Simulation summary

[HSE06 hybrid DFT] Al on Hf's site near the interface of monoclinic HfO2(001) on amorphous SiO2, depth 0.6 Å into m-HfO2 measured from interface 2, 7 O neighbours (remark: one site in one model; involves a charge at which the stack's own anions bond to each other; this method missed its lab check; includes rebonding): vertical level above valence band of monoclinic HfO2 (charge +1 to 0) = 5.61 eV, relaxation energy after the vertical transition (charge +1 to 0) = 4.59 eV, mass-weighted displacement ΔQ between the charge states (+1/0) = 4.5 amu^½ Å